Q: What does r2SCAN+rVV10 give for ZnGaAlTe₄ (I-4, tetragonal)?
A: The mean on-site force constant Φii of Zn is 82 N/m, the mean on-site force constant Φii of Ga is 127 N/m, the mean on-site force constant Φii of Al is 137 N/m and the mean on-site force constant Φii of Te is 114 N/m.

Task: estimate the r2SCAN+U result for CuNiGaF₆ (P-31c, trigonal).
Answer: mean on-site force constant Φii of Cu 43 N/m, mean on-site force constant Φii of Ni 235 N/m, mean on-site force constant Φii of Ga 351 N/m and mean on-site force constant Φii of F 123 N/m

Task: estimate the r2SCAN meta-GGA result for Ba4Y2Cu6O13 (Pmmm).
Answer: mean on-site force constant Φii of Ba 98 N/m, mean on-site force constant Φii of Y 167 N/m, mean on-site force constant Φii of Cu 229 N/m and mean on-site force constant Φii of O 139 N/m

Q: What does r2SCAN meta-GGA give for La₃AuO₆ (P2/m, monoclinic)?
A: The mean on-site force constant Φii of La is 191 N/m, the mean on-site force constant Φii of Au is 456 N/m and the mean on-site force constant Φii of O is 153 N/m.

Q: What does r2SCAN+U give for MgVF₆ (P-1, triclinic)?
A: The mean on-site force constant Φii of Mg is 176 N/m, the mean on-site force constant Φii of V is 566 N/m and the mean on-site force constant Φii of F is 139 N/m.

Q: What does r2SCAN meta-GGA give for CuMnHfSe₄ (Imma, orthorhombic)?
A: The mean on-site force constant Φii of Cu is 70 N/m, the mean on-site force constant Φii of Mn is 90 N/m, the mean on-site force constant Φii of Hf is 126 N/m and the mean on-site force constant Φii of Se is 112 N/m.

Task: estimate the r2SCAN meta-GGA result for SrGa₂S₄ (I422, tetragonal).
Answer: mean on-site force constant Φii of Sr 53 N/m, mean on-site force constant Φii of Ga 194 N/m and mean on-site force constant Φii of S 134 N/m

Task: estimate the r2SCAN+U result for CoGeF₆ (R-3, rhombohedral).
Answer: mean on-site force constant Φii of Co 196 N/m, mean on-site force constant Φii of Ge 590 N/m and mean on-site force constant Φii of F 163 N/m

Task: estimate the r2SCAN+rVV10 result for SrMgSe₂ (R-3m, rhombohedral).
Answer: mean on-site force constant Φii of Sr 90 N/m, mean on-site force constant Φii of Mg 50 N/m and mean on-site force constant Φii of Se 86 N/m

Q: What does r2SCAN meta-GGA give for MgAu₂F₈ (P2₁/c, monoclinic)?
A: The mean on-site force constant Φii of Mg is 162 N/m, the mean on-site force constant Φii of Au is 573 N/m and the mean on-site force constant Φii of F is 157 N/m.

Q: What does r2SCAN+rVV10 give for Ba₂Zn₂P₃ (C2/m, monoclinic)?
A: The mean on-site force constant Φii of Ba is 79 N/m, the mean on-site force constant Φii of Zn is 75 N/m and the mean on-site force constant Φii of P is 111 N/m.

Q: What does r2SCAN meta-GGA give for antifluorite Li₂Te?
A: The mean on-site force constant Φii of Li is 33 N/m and the mean on-site force constant Φii of Te is 70 N/m.

Task: estimate the r2SCAN meta-GGA result for Mg3BiN (Pm-3m).
Answer: mean on-site force constant Φii of Mg 90 N/m, mean on-site force constant Φii of Bi 105 N/m and mean on-site force constant Φii of N 138 N/m

Q: What does r2SCAN+U give for Sr₃CoInO₆ (R-3c, rhombohedral)?
A: The mean on-site force constant Φii of Sr is 131 N/m, the mean on-site force constant Φii of Co is 445 N/m, the mean on-site force constant Φii of In is 268 N/m and the mean on-site force constant Φii of O is 165 N/m.

Q: What does r2SCAN meta-GGA give for GaNbO4 (C2/m)?
A: The mean on-site force constant Φii of Ga is 267 N/m, the mean on-site force constant Φii of Nb is 597 N/m and the mean on-site force constant Φii of O is 247 N/m.

Task: estimate the r2SCAN+rVV10 result for HoAgTe2 (P-421m).
Answer: mean on-site force constant Φii of Ag 36 N/m, mean on-site force constant Φii of Ho 98 N/m and mean on-site force constant Φii of Te 96 N/m

Q: What does r2SCAN meta-GGA give for tetragonal Tm₂Ge₂O₇?
A: The mean on-site force constant Φii of Tm is 254 N/m, the mean on-site force constant Φii of Ge is 584 N/m and the mean on-site force constant Φii of O is 260 N/m.

Q: What does r2SCAN+rVV10 give for YPSe₃S (P-1, triclinic)?
A: The mean on-site force constant Φii of Y is 117 N/m, the mean on-site force constant Φii of P is 311 N/m, the mean on-site force constant Φii of Se is 127 N/m and the mean on-site force constant Φii of S is 141 N/m.

Q: What does r2SCAN meta-GGA give for CsCl-type CsAu (Pm-3m, cubic)?
A: The mean on-site force constant Φii of Cs is 23 N/m and the mean on-site force constant Φii of Au is 16 N/m.

Q: What does r2SCAN+rVV10 give for Ba₅PtSe₄ (I4/mmm, tetragonal)?
A: The mean on-site force constant Φii of Ba is 66 N/m, the mean on-site force constant Φii of Pt is 35 N/m and the mean on-site force constant Φii of Se is 61 N/m.

Task: estimate the r2SCAN meta-GGA result for α-BeSO₄.
Answer: mean on-site force constant Φii of Be 254 N/m, mean on-site force constant Φii of S 1326 N/m and mean on-site force constant Φii of O 421 N/m

Q: What does r2SCAN meta-GGA give for Sr₅B₄TeO₁₄ (P4/mnc, tetragonal)?
A: The mean on-site force constant Φii of Sr is 115 N/m, the mean on-site force constant Φii of B is 615 N/m, the mean on-site force constant Φii of Te is 749 N/m and the mean on-site force constant Φii of O is 295 N/m.

Q: What does r2SCAN meta-GGA give for La3BeCrS7 (P63)?
A: The mean on-site force constant Φii of La is 116 N/m, the mean on-site force constant Φii of Be is 117 N/m, the mean on-site force constant Φii of Cr is 173 N/m and the mean on-site force constant Φii of S is 111 N/m.

Q: What does r2SCAN meta-GGA give for TiAl3-type Pd₃In?
A: The mean on-site force constant Φii of Pd is 117 N/m and the mean on-site force constant Φii of In is 119 N/m.